DFT results

At the r²SCAN+SOC level, Zr substituting for Ta (next to 10 Co and 2 Rh) in Ta3RhCo8 [P2/m] (1 in 6) shows a DOS within ~0.4 eV of E_F of 0.853 states/eV per atom.
According to MS-B86bl, a phosphorus-on-boron substitution in AlB2-type TiB2 (substituted fraction x = 1/16) has a ΔE_sub of 2.7 eV.
According to hybrid DFT (HSE06), InCu2Lu2(100) [No. 127] (10.9 Å slab) (remark: doubtful: it includes the strain energy of another functional's geometry) has a surface energy γ of 1.4 J m⁻².
According to DFT-PBEsol, VMn2S4(110) [No. 12] (9.2 Å slab) (remark: doubtful) has a DOS within ~0.2 eV of E_F of 0.626 states/eV per atom, a DOS spin polarization near E_F of -14.50 % and a largest single-site spin moment (m_max) of 3.114 μB.
According to r²SCAN+rVV10, Bi2Te3-type In2Te3 [R-3m] has a lattice parameter a of 4.269 angstrom and a length of lattice vector c of 29.28 angstrom. When In2Te3 (R-3m) is measured, a = 4.27, c = 29.65 Å (tetradymite type, high-pressure phase).
According to PET-OMAD-S (machine-learned potential), AgPt(10-11) [No. 164] (9.3 Å slab) has a surface energy γ of 1.6 J m⁻².
At the DFT-PBEsol level, an erbium-on-lutetium substitution (site 1 of 4) in Lu4Sr3O9 [No. 146] (substituted fraction x = 1/8) shows a ΔE_sub of 0.5 eV.
At the HSE06+D3(BJ) level, a neutral tellurium vacancy defect in SnHfS2Te2 [No. 164] (relative to the pure elements, supercell of 24 atoms) (remark: doubtful: it includes the strain energy of another functional's geometry) shows a formation energy of 3.7 eV.
At the DFT-PBEsol level, AlGaNP [No. 156] shows a lowest optical phonon frequency at Γ (imaginary shown as negative) of 109.2 cm-1.
According to DFT-PBEsol, PtAlCuTi2 [No. 38] (remark: doubtful: the cell and its end members may not have kept one structure) has a ΔH_mix relative to Ti2CuAl2 (I4mm) and Ti2CuPt2 (I4mm) of -44.68 meV per atom.
According to hybrid DFT (HSE06), Ni3PtPd [No. 6] (remark: doubtful: the cells may be in different spin or electronic states, so their differences needn't come from the stated change) has a magnetic moment of 0.7 μB/atom.
At the hybrid DFT (HSE06) level, Rb3BiS4 [I-43m] shows a mean atomic volume of 34 Å³ per atom.